Computed values

Task: estimate the r2SCAN meta-GGA result for La2NiPd4Ga3 in #115.
Answer: interband ε2 (3 eV) 8.6 and interband ε2 (5 eV) 6.2

Q: What does r2SCAN+U give for Fe3NbV2(PO4)6 in #146?
A: The magnetic moment is 0.14 μB per atom.

Task: estimate the r2SCAN+rVV10 result for BaSr3Ni in #107.
Answer: elastic constant (C11) 30.4 GPa, elastic constant (C12) 10.0 GPa, elastic constant (C13) 8.2 GPa, elastic constant (C33) 21.7 GPa, elastic constant (C44) 10.1 GPa and elastic constant (C66) 12.0 GPa

Task: estimate the r2SCAN meta-GGA result for V12GaGe3 in #47.
Answer: formation energy -0.34 eV per atom

Task: estimate the HSE06 hybrid DFT result for BaSrNp2O6 in #65.
Answer: theoretical band gap 2.96 eV

Q: What does r2SCAN+rVV10 give for GeTeSe in #12?
A: The absorption of a small sphere in water (400 to 700 nm) is 8.3 μm²/μm³ and the absorption of a small sphere in water (700 to 1350 nm) is 7.3 μm²/μm³.

Task: estimate the r2SCAN+rVV10 result for CrNb2S6 in C2/m.
Answer: nearest neighbours (Nb–S) 2.37 Å and nearest neighbours (Cr–S) 2.40 Å

Q: What does r2SCAN+U+rVV10 give for Cs3TlCo2Br8 in #164?
A: The electron density of states mass is 14 m_e, the effective density of conduction states at 300 K is 1.3e+21 per cm³, the distance to the next conduction band of its spin is 0.23 eV, the hole mass is 4.2 m_e, the hole density of states mass is 5.2 m_e and the effective density of valence states at 300 K is 2.9e+20 per cm³.

Task: estimate the r2SCAN meta-GGA result for HfZrRh in #107.
Answer: quadrupole coupling size (Zr) 11.4 MHz, highest NQR line (Zr) 3.42 MHz, field gradient Vzz (Rh) -1.96 ×10²¹ V/m² and field gradient's asymmetry (Rh) 0.00

Q: What does r2SCAN + SOC give for LaBi3Ti3O12 in #7?
A: The valence spin splitting is 8 meV and the conduction spin splitting is 1 meV.

Q: What does r2SCAN+U+rVV10 give for TlAgCo2Cl6 in #15?
A: The energy above hull is 45 meV/atom, the density is 4.23 g/cm³ and the formation energy with spin-orbit coupling is -0.935 eV/atom.

Task: estimate the r2SCAN meta-GGA result for Dy4RhIn in #216.
Answer: states at the Fermi level per eV per atom of its element (Dy 5d) 0.55, states at the Fermi level per eV per atom of its element (Rh 4d) 0.14, states at the Fermi level per eV per atom of its element (In 5s) 0.009 and states at the Fermi level per eV per atom of its element (In 5p) 0.29